Calculated properties

sphalerite-structure GaN:(Zn,Si) with 25 at.% Zn and 25 at.% Si relative to all cations, fully relaxed Ga$_{24}$Zn$_{12}$Si$_{12}$N$_{48}$ supercell, one special quasi-random structure by r2SCAN meta-GGA (remark: not checked against measurements) → a lattice parameter 4.433 Å